Calculated properties

| compound | symmetry | system | method | remark | result |
|---|---|---|---|---|---|
| SiF3-Si(SiH3)2GeH3/HF2⁻ etch reaction (SiGe cluster model, Si-Si bond breaking, aqueous) | - | associative attack at 1 molar etchant, with 3 more water molecules included explicitly | r²SCAN-D4/SMD//B3LYP-D4 | this method missed its lab check | Gibbs energy change ΔG for forming the prereaction complex from the separated reactants at 25 °C 17.3 kJ mol⁻¹; Gibbs free energy of the first intermediate (adduct) relative to the separated reactants at 25 °C -14.7 kJ mol⁻¹; ΔG‡ of TS2 (Si–F bond making with H transfer, 25 °C) measured from the separated reactants -0.6 kJ mol⁻¹; Gibbs free energy of the second intermediate (adduct) relative to the separated reactants at 25 °C -20.0 kJ mol⁻¹; relative Gibbs energy of transition state 3 (separated reactants = 0), Si–Si bond cleavage, 25 °C 6.7 kJ mol⁻¹; ΔG(isolated reactants → IM3) at 25 °C (bond broken and new group on the center in IM3) -17.7 kJ mol⁻¹ |
| aqueous-phase Sn–N bond scission by F⁻ in the model cluster Sn(OH)3-NHSn(OH)3 for the oxidised surface of tin nitride | - | explicit solvation by 3 further H2O, 1 mol dm⁻³ etchant, mechanism in which the metal first coordinates the new ligand | ωB97M-V/SMD//B3LYP-D4 | this method missed its lab check; the change with temperature is unreliable; the metal has fewer neighbors than in many solids, so may react far more easily than its film; the metal may hold too few waters; ωB97M-V's barriers on metals are below measured ones; forms with a further bridge, which can be much lower, were left out | decadic logarithm of the Eyring–Polanyi rate per bond in s⁻¹ at 80 °C with etchant at 1 mol dm⁻³ 3.1 |
| hexagonal AlN | P6_3mc | As on N's site at the threading mixed (a+c) dislocation, 1/3⟨11-23⟩(1-100) slip system, dislocation line along [0001], lowest-energy core configuration found, 1 defect per 10.0 Å of dislocation length | dielectric-dependent r²SCAN hybrid on r²SCAN geometries | the same calculation in r2SCAN missed its lab check in Si; the core shifts or is rebuilt, so it depends on the defects' spacing; may not be converged with the cell's size | segregation energy to the dislocation for charge state 0, sign chosen so that positive means attraction 3.82 eV |
| amorphous indium-zinc oxide (1:1 In:Zn) | - | O atom (bonded to 1 In and 2 Zn; 2.96 Å from the defect) at an O vacancy (charge +2; the missing O was bonded to 4 In; nearest metals In at 2.6 Å, In at 2.7 Å, In at 2.7 Å, In at 2.8 Å and Zn at 3.4 Å) | HSE06 on r²SCAN geometries | such values missed their lab check; a learned potential made the glass; includes a lasting rearrangement of the glass; the sign means little, as η is near 1 | oxygen-17 quadrupolar coupling C_Q -3.54 MHz |
| bare CoSi2(111), ending in a Si-Co-Si trilayer | - | ordered monolayer of the thiol C6H6S (R-SH → RS* + ½ H2, R = phenyl), surface density 4.1 molecules per nm², 2 in each cell | rev-vdW-DF2 | this kind of calculation missed its lab check; such tilts were far too large | average tail tilt angle from the surface normal 36 deg |
| H interstitial near the interface of pseudomorphic In0.5Ga0.5P with GaAs(001) | - | 5.3 Å into In0.5Ga0.5P off interface 1, relaxed to 1 P bond(s) at charge +1 and to 1 Ga bond(s) at charge -1 | HSE06 | one site in one model; its depth differs with its charge; this method missed its lab check | effective correlation energy U (negative for negative-U behavior), charge state 0 -0.64 eV |
| α-cristobalite SiO2(101) with 4.9 single silanols per nm² | - | surface O atom (bonded to H and Si, and to Ga of the adsorbate; level with the adsorbate-free surface's top heavy atom) beside the adsorbed product of the step O-Ga(NMe2)2* + H → O-Ga(NMe2)* + HNMe2 (earlier: Ga(NMe2)3 monomer binds at O-H and loses NMe2 as HNMe2), coverage 0.61 per nm² | r²SCAN ΔSCF on r²SCAN+rVV10 geometries | its lab check passed, but had no case like this; the product may have lower forms | O 1s core-level binding energy (CLBE, from the surface's pre-adsorption vacuum level, aligned to one measured peak) 539.35 eV; ΔBE(O 1s) vs. the substrate peak 1.38 eV; O 1s core-level shift excluding final-state screening, relative to the same line of the substrate 1.39 eV; ΔBE_final(O 1s) vs. substrate peak -0.01 eV |
| amorphous indium-gallium oxide (1:5 In:Ga) | - | O atom (neighbours Ga at 1.84 Å (which has 4 O), Ga at 1.85 Å (4 O), In at 2.19 Å (6 O)), defect-free, melt-quenched sample 8, broadened by 1 eV, energy scale aligned to the experimental peak of ZnO | r²SCAN with a full core hole | such values missed their lab check; a learned potential made the glass | leading-edge position of the O K-edge XAS at σ_abs = 0.25 Mb 532.70 eV; center of mass of the O K-edge XAS spectrum between 528 and 548 eV 538.66 eV; oxygen K-edge absorption peak energy (1st of 2 peaks) 534.3 eV; O K-edge absorption peak energy (2nd of 2 peaks) 538.2 eV |
| bare Ir(111) | - | band of the C-C stretch of CH bonded to two C and Ir (mixed with the bend of CH bonded to two C and Ir; the higher in wavenumber of 2 such; one mode per cell) at the reacting site before the step C5H5* + H* → CpH (earlier: CpH dissociates at a bond to H), 1.0 nm² cell | PBEsol | such values missed their lab check in r2SCAN+rVV10 | harmonic wavenumber 1288 cm⁻¹ |
| fluorinated α-Al2O3(0001), with 15.3 bridging F per nm² | - | recoil ejection of Al from the surface, kick along the outward normal to the Al atom, which has 6 Al-O bonds to the surface and lies 2.89 Å below the highest atom, 1.37 nm² cell at 0 K, one trajectory after a recoil of 16.96 eV, the departing fragment being the kicked atoms with any ligands that hung on them, less any that have broken away | r²SCAN molecular dynamics | - | E_kin,n of the outgoing fragment at 4.99 fs 14.99 eV; E_kin,n of the outgoing fragment at 10.42 fs 12.61 eV; E_kin,n of the outgoing fragment at 15.25 fs 11.37 eV; E_kin,n of the outgoing fragment at 21.46 fs 9.37 eV; E_kin,n of the outgoing fragment at 28.59 fs 6.03 eV; E_kin,n of the outgoing fragment at 36.37 fs 3.13 eV |
| InGaZnO4 (amorphous) | - | Ga atom (bonded to 5 O; to 4 O without the defect; 2.65 Å from the defect) at interstitial H (charge +1; as a hydroxyl; nearest metals Ga at 2.6 Å, In at 2.7 Å, In at 2.7 Å, Ga at 3.0 Å and Zn at 3.4 Å) | HSE06 on r²SCAN geometries | such values missed their lab check; a learned potential made the glass; includes a lasting rearrangement of the glass | quadrupole interaction constant C_Q of the ⁷¹Ga nucleus -25.5 MHz |
| GaF3(01-12) slab at its fivefold-coordinated site | - | ligand transfer F* + GeCl4 → Cl* + GeFCl3, which hands Cl to a top Ga atom (originally bonded to 5 F), cell area 2.01 nm² | HSE06-D3(BJ)//r²SCAN+rVV10 | not checked against measurements | energy of the deepest minimum found relative to the separated reactants -1.27 eV |
| vapor-phase conversion of RhH(PF3)3 into RhH3(PF3)3 via H2 oxidative addition | - | - | ωB97X-D3(BJ) | - | ΔS_TS (298 K, 1 bar, singlet, step 2 of 2, vs. separated reactants) -125.7 J/(mol K); zero-point correction to the barrier measured from the separated reactants for step 2 of 2 on the singlet pathway 12.1 kJ mol⁻¹ |
| tetragonal GeO2 | - | Ba_Ge | r2SCAN | this charge state isn't settled | nearest-neighbor Ba-O distance (charge state +1) 2.05 Å; displacement of Ba from the lattice site in charge state +1 0.57 Å |
| gas-phase Rh(CH3)3F3 + Al(CH3)3 ligand-exchange product complex before dissociation into Rh(CH3)4F2 and Al(CH3)2F | - | spin multiplicity 2 | ωB97X-D3(BJ) | a species has a lower, rearranged form | ΔS with respect to the free reactants at 298 K and 1 bar -203.8 J/(mol K) |
| Si(100)-2×1 with the dangling bond of every dimer atom saturated by one H | - | etch step (*Si)2(*SiH)Si• + XeF2(g) → (*Si)2(*SiH)SiF + XeF(g) (the dangling bond taking F from XeF2), in-plane cell area of 1.18 nm² | r²SCAN+rVV10 | this method missed its lab check on barriers; no saddle was found; other bonds change too; semilocal DFT tends to lower or remove radicals' barriers | overall E_a (max. rise from any state to a later one, incl. desorption) 3.04 eV |